Crystal; Case; Theory; Result
one Pb atom on free-standing monolayer 1H-WSe2 with O in place of one Se of the upper face; where it lands from above; r2SCAN+rVV10; "Bader effective charge of Pb, positive for electron loss 0.39 e; Hirshfeld magnetic moment of Pb 1.22 Bohr magnetons; N↑ − N↓ 2 Bohr magnetons; minimum Pb–O separation 2.43 Å"
single Pb atom on unsupported graphene with a six-carbon hole (one ring) functionalized with F, one per rim atom on all 6 rim atoms; at its landing site; r2SCAN+rVV10; "Bader effective charge of Pb, positive for electron loss 0.86 e; Hirshfeld magnetic moment of Pb 0.00 Bohr magnetons; N↑ − N↓ 0.0 Bohr magnetons; minimum Pb–C separation 2.41 Å"
GaSe monolayer, free-standing, with one top-side Se point vacancy and one Pb atom; relaxed adsorption geometry, approach from above; r2SCAN+rVV10; "Bader effective charge of Pb, positive for electron loss 0.21 e; Hirshfeld magnetic moment of Pb 0.71 Bohr magnetons; N↑ − N↓ 2 Bohr magnetons; minimum Pb–Ga separation 2.89 Å"